First-principles data

tetragonal SnGa8 in I4/mmm, No. 139 was studied in r2SCAN meta-GGA, where its average volume per atom equals 19.1 Å3/atom.
Within r2SCAN+rVV10, orthorhombic NiNaO2 in Pmmn, No. 59 is found to have an average DOS within approximately ±0.2 eV of the Fermi level of 0.231 states/eV per atom.
Zn on the Al site (next to 6 Al and 8 Ru) in orthorhombic Al4PtRu3 in Pmmm, No. 47 (on 1 of 16 sublattice sites) was studied in r2SCAN meta-GGA, where its average DOS within approximately ±0.4 eV of the Fermi level equals 0.534 states/eV per atom.
Within r2SCAN+SOC, Hf on the Ca site in tetragonal Mg3CaBa2 in P4/mmm, No. 123 (on 1 of 4 sublattice sites) is found to have an average DOS within approximately ±0.4 eV of the Fermi level of 0.912 states/eV per atom.
Within MACE-MPA-0 (machine-learned potential), Pd on the Au site (site 2 of 3) in tetragonal Au3V2 in P4/nmm, No. 129 (on 1 of 24 sublattice sites) (remark: not the ground state) is found to have an energy of substitution of -0.45 eV.
Within DFT (PBEsol), the tetragonal Bi2Ca2Sr2S (100) surface in I4/mmm, No. 139 (7.8 Å thick layer) is found to have a γ_surf of 0.69 J/m².
Within DFT (PBEsol), orthorhombic PtSiS in Pca21, No. 29 is found to have a cell length a of 5.761 Å, a b-axis length of 5.828 Å, a c-axis lattice parameter of 5.714 Å, a theoretical density of 8.836 g/cm3, an average nearest-neighbor distance of 2.275 Å and a shortest interatomic distance of 2.226 Å.
A neutral missing Cu atom (5-fold site) in monoclinic Cu2RuO5 in C2/m, No. 12 (32-atom host supercell) was studied in r2SCAN meta-GGA, where its average DOS within approximately ±0.4 eV of the Fermi level equals 0.544 states/eV per atom.
Within HSE06 hybrid DFT, Mg15Rh3CuHg2 in C2/m is found to have an E_form of -0.26 eV per atom.
A neutral Li vacancy (site 2 of 2) in Li2TlAlSe4 in I-4 (32-atom cell) was studied in SOGGA, where its cell spin magnetic moment equals 0.999 Bohr magnetons and its maximum site-projected spin moment equals 0.126 Bohr magnetons.
tetragonal ordered Hf0.5Zr0.5Au in P4mm, No. 99 was studied in r2SCAN meta-GGA, where its cell length a equals 3.515 Å, its c-axis lattice parameter equals 6.347 Å, its theoretical density equals 14.06 g/cm3, its average nearest-neighbor distance equals 2.861 Å and its average nearest-neighbor distance around Au (CN = 14) equals 3.121 Å.
A neutral native Sb interstitial in rhombohedral Al4In3AsSb6 in R3m, No. 160 (supercell size: 42 atoms, reference: pure elements) was studied in SevenNet-l3i5+D3(BJ) (machine-learned potential), where its defect formation enthalpy ΔH_f equals 1.82 eV.